First-principles data

Compound  Space group  System  Theory  Remark  Result
rhombohedral GaIn3PSb3  R3m, #160  at a pressure of 1.5 GPa  r²SCAN  without LO-TO splitting  top optical phonon 311 cm⁻¹
HfZrTi2Ni4Ge4  Pm  +2.25% shear strain between [010] and [001]  N12-SX  -  calculated smallest direct gap 0.747 eV
Al3P2Sb  P-4m2  -  r2SCAN+SOC  -  energy of formation -0.53 eV per atom
rhombohedral Al3In2AsSb4  R3m, #160  -  r²SCAN  -  energy of formation -0.26 eV per atom
hexagonal Cu2Li2SeTe  P-6m2, #187  -  OFR2  -  energy of formation -0.53 eV per atom
monoclinic Ga2Ca2SrAs4  C2/m, #12  -  PET-OMat-S (machine-learned potential)  -  energy of formation -0.80 eV per atom
orthorhombic ZrHf3N2  Amm2, #38  using the ZrTi3N2 cell parameters  SevenNet-0 (machine-learned potential)  -  lowest optical phonon at the zone centre (negative if imaginary) -67.02 cm⁻¹
trigonal Zr3S5Te  P3m1, #156  at a pressure of 1.5 GPa  optPBE-vdW  -  density of states within about 0.2 eV of the Fermi level 0.230 states/eV per atom
orthorhombic Li3Cl2At  Imm2, #44  (001) plane strained biaxially by -1.2%  r²SCAN  -  static permittivity 5.4
cubic BiLi2Rb  Fm-3m, #225  -  r²SCAN  -  mean electron mass 0.10 electron masses
W3Pt6CoCu2  Cmmm  -  SevenNet-l3i5 (machine-learned potential)  -  shear modulus (Hill average) 90.05 GPa; Young's modulus (Hill average) 239.9 GPa; highest zone-centre vibration of the computed cell 213.1 cm⁻¹; energy of mixing from WPt2Cu and WPt2Co in the P4/mmm structure 5.159 meV/atom; Poisson's ratio (Hill average) 0.332; longitudinal speed of sound in a polycrystal 4.451 km/s
tetragonal AuNb  P4/mmm, #123  -  vdW-DF-C09  -  volume 17.1 Å³ per atom
orthorhombic Y2B3C  Imm2, #44  -  PET-OMAD-S (machine-learned potential)  -  energy of formation -0.54 eV per atom
tetragonal Ag2KPSe4  I-42m, #121  -  r²SCAN  -  energy of formation -0.48 eV per atom
trigonal Ga4NP2Sb  P3m1, #156  uniaxially strained by +1% along [1-100]  GGA-PBEsol  without LO-TO splitting  top optical phonon 588 cm⁻¹
Na3TaSe3S  Cm  -  r²SCAN  -  hole mass (harmonic mean over directions) 1.880 m_e; highest zone-centre vibration of the computed cell 413.3 cm⁻¹; energy of mixing from Na3TaS4 and Na3TaSe4 in the I-42m structure -0.148 meV/atom